Calculated properties

clean Rh(111) surface, surface Rh atom (bonded to 9 Rh, and to Cl of the adsorbate; level with the adsorbate-free surface's top heavy atom; one of 4 alike) beside intact adsorbed WCl5, surface coverage 1.01 nm⁻²; PBEsol ΔSCF on r2SCAN+rVV10 geometries (remark: its lab check passed, but had no case like this; includes a rearrangement of the slab; may be in another magnetic state; at best metastable, as a reacted form is lower); core-level Rh 3d5/2 binding energy (from the Fermi level, calibrated to one measured line) 306.82 eV; core-level Rh 3d5/2 binding-energy shift (relative to the substrate's own line) -0.40 eV
protolytic elimination of HCl from Rh(OH)2Cl + H2O to form Rh(OH)3 in the gas phase; transition-state theory with Eckart tunneling on CCSD(T)//ωB97X-D3(BJ) (remark: the same calculation in ωB97M-V missed its lab check on rates; its basis overbinds saddles with such heavy atoms, so the barrier is probably too low); log10 of the rate constant in cm³ molecule⁻¹ s⁻¹ (100 °C, high-pressure limit) -21.6; log10 of the rate constant in cm³ molecule⁻¹ s⁻¹ (200 °C, high-pressure limit) -19.8; log10 of the rate constant in cm³ molecule⁻¹ s⁻¹ (300 °C, high-pressure limit) -18.6; log10 of the rate constant in cm³ molecule⁻¹ s⁻¹ (400 °C, high-pressure limit) -17.7
Zr2Al2O7 glass, reaction Al-O + H2 → Al-H + H-O of one molecule with one Al-O bond, at the barrier top, for a typical 1.83 Å bond whose attacked Al has 5 O neighbours and whose leaving O has 2 Al and 1 Zr neighbours at 105° and 152° to the bond; r2SCAN+rVV10 (remark: a learned potential made the glass; other bonds change too); Bader charge of the attacked Al 2.48 e; Bader charge of the leaving O -1.46 e; Bader charge of the molecule's attacking H -0.54 e; Bader charge of the transferred H 0.38 e
zinc-blende ZnS(110), with one H2S for each top Zn, a third of them split into SH and H, band of the scissor of SH2 bonded to Zn (2 modes per cell) at the reacting site after the step S-H* + HfCl4 → S-HfCl3* + HCl, 1.2 nm² cell; PBEsol (remark: not checked against measurements; the product may have lower forms); infrared intensity (per cell, field normal to the surface) 1.7 km/mol